DFT results

compound & symmetry & system & functional & remark & electron affinity [eV] \\
\hline
BiAsSe$_3$ & - & free-standing 2D crystal & PBEsol & doubtful & 5.02 \\
Cd2Zn3S2Se3 & R3m & (11-20) surface, 4.0 Å film & r²SCAN & - & 3.45 \\
(010) Ga$_3$Al$_2$PAs$_4$ surface & Cm & 8.0 Å film & r²SCAN & - & 4.03 \\
BaO3 & Aea2 & (010) surface, 14.3 Å film & r2SCAN+D3(BJ) & - & 1.64 \\
(001) MgY$_2$F$_8$ surface & C2/m & 8.6 Å film & HSE06 & - & 1.04 \\
(010) RbSbF$_3$Br surface & P-1 & 13.6 Å film & HISS & - & 1.59 \\
(010) α-OsP$_4$ surface & - & 9.3 Å film & r2SCAN+SOC & - & 5.09 \\
(100) BaWFeP$_2$ surface & I-4m2 & 3.8 Å film & vdW-DF2 & - & 4.38 \\
SrZnSi & P63/mmc & (11-20) surface, 8.5 Å film & optB86b-vdW & - & 3.24 \\
Ag2 Be1 S4 Sn1(100) surface & No. 82 & thickness t = 8.4 Å & r²SCAN & - & 3.83 \\
Hf3S2SeTe3 & - & sheet & r2SCAN+D3(BJ) & - & 4.66 \\
(010) Ga$_2$AlB$_2$As$_5$ surface & Cm & 3.7 Å film & HISS & - & 3.83 \\
LiO$_2$Cl & - & free-standing 2D crystal & r²SCAN & - & 1.49 \\
(010) NaSr$_3$Sb$_2$H surface & Immm & 12.2 Å film & PBEsol & - & 2.42 \\
(100) Ba$_2$InO$_3$Cl surface & P4/nmm & 10.5 Å film & r2SCAN+D3(BJ)+SOC & - & 2.57 \\
SrGe$_2$I$_6$ & - & neutral Ge-on-I antisite (GeI) (next to 1 Ge and 2 Sr) in a sheet, 27-atom cell & HSE12s & doubtful & 4.49 \\
Ca2SCl2 & R-3m & sheet, 1 layer & sX-LDA & - & 3.31 \\
MgCd2Cl6 & C2/m & sheet, 2 layers & rVV10 & - & 4.38 \\
(110) ZrNH surface & F-43m & 3.5 Å film & r2SCAN+SOC & - & 2.27 \\
(010) CdZn$_3$Se$_2$Te$_2$ surface & Cm & 10.5 Å film & mBEEF & - & 3.86 \\
Nb2W2O11 & R-3m & sheet, 1 layer & LDA & - & 6.86 \\
(10-10) CaZnO$_2$ surface & P3$_1$21 & 6.3 Å film & PBEsol & - & 2.46 \\
(110) ordered Cd$_{0.5}$Zn$_{0.5}$S surface & Pmc2$_1$ & 3.4 Å film & HISS & - & 2.99 \\
Cs2K2HgSb2 & R-3m & (11-20) surface, 12.2 Å film & LDA & - & 1.78 \\
(100) V$_2$AgO$_6$ surface & P-1 & 13.8 Å film & HISS & doubtful & 6.02 \\
(100) AgPb$_2$ClBr$_4$ surface & C2/m & 5.9 Å film & HSE12 & - & 3.36 \\
CsAcTe2 & R-3m & (11-20) surface, 7.2 Å film & r²SCAN & - & 2.36 \\
(10-10) Li$_2$TeF$_6$ surface & P-31m & 13.1 Å film & HSEsol & - & 1.96 \\
In2Al3P3As2 & Cm & (010) surface, 4.0 Å film & HISS+SOC & - & 3.40 \\
(100) LaBiO$_2$Te surface & I4mm & 8.1 Å film & HSE06 & - & 2.11 \\
(100) ordered BaS$_{0.2}$Se$_{0.8}$ surface & Immm & 9.2 Å film & HSE06 & - & 1.64 \\
(100) Cs$_2$PdH$_4$ surface & P4$_2$/mnm & 12.2 Å film & r²SCAN & - & 1.13 \\